reaction Ir(MeCp)(cod)* → Ir(cyclo[C(CH2)CHCHCHCH])(cod)* + H* on Ir(111) precovered with 7.4 O per nm², 1.61 nm² cell, cod: 1,5-cyclooctadiene; rev-vdW-DF2 (remark: this method missed its lab check on clean surfaces' barriers; it binds differently on the clean surface); change in transition-state energy from the clean surface, with both energies relative to the gas: 0.45 eV